Simulation summary

When ordered Hf2.75Ti0.25N4 (No. 6) is calculated with evGW@r2SCAN, the computed band gap is 1.8 eV.

We ran LDA on the (101) surface of TiVZn4 (P4/mmm) (10.6 Å film) and found that its computed band gap is 0.0 eV.

We ran GGA-PBEsol on BaIr2In5 (No. 71) and found that its computed band gap is 0.0 eV.

We ran HSE06 on the (101) surface of SrCa2Au3 (P4/mmm) (13.8 Å film) and found that its computed band gap is 0.0 eV.

When ordered NpAs0.5P0.5 (No. 123) is calculated with HSE06, the computed band gap is 0.0 eV.

We ran mBEEF on the (0001) surface of Au2In3 (P63/mmc) (13.2 Å film) and found that its computed band gap is 0.0 eV.

We ran PBEsol+DMFT on Ni2Co4PdPt (No. 6) and found that its computed band gap is 0.0 eV.

We ran HSE12s on the (10-10) surface of Sn2GeSi (P-3m1) (3.7 Å film, hydrogen-capped) and found that its computed band gap is 1.0 eV.